Computed values

compound	symmetry	functional	modulus of rigidity [GPa]	Young's modulus [GPa]
LuNiSi	P6̄2m	r²SCAN	76	192